DFT results

formula  space group  system  functional  remark  result
alpha-aluminum oxide  R3̄c, #167  Re_{Al}, net spin moment: 1 μB for charge -3, 0 μB for charge -4  DD-r2SCAN  one charge is never the lowest (negative U); an unsure charge correction; such values missed their lab check  ΔE_rel at q = -3, initial geometry q = -4 1.44 eV; Huang–Rhys factor S for relaxation in charge state -3 from the geometry of charge state -4 38; effective phonon energy at charge -3, -3/-4 configuration coordinate 30 meV; ΔE_rel at q = -4, initial geometry q = -3 1.28 eV; Huang–Rhys factor S for relaxation in charge state -4 from the geometry of charge state -3 27; effective phonon energy at charge -4, -3/-4 configuration coordinate 38 meV
beta-silicon nitride  -  C_{N}–V_{N} pair, on N bonded to 3 Si at 1.73 Å on average and N bonded to 3 Si at 1.74 Å on average, magnetization 0 μB per cell at charge +2 and 1 μB per cell at charge +1, not the lowest-energy form at charge +1  r²SCAN  one charge is never the lowest (negative U); such values missed their lab check  ΔE_rel at q = +2, initial geometry q = +1 1.42 eV; Huang–Rhys factor S for relaxation in charge state +2 from the geometry of charge state +1 46; effective phonon energy at charge +2, +2/+1 configuration coordinate 27 meV; ΔE_rel at q = +1, initial geometry q = +2 2.05 eV; Huang–Rhys factor S for relaxation in charge state +1 from the geometry of charge state +2 61; effective phonon energy at charge +1, +2/+1 configuration coordinate 31 meV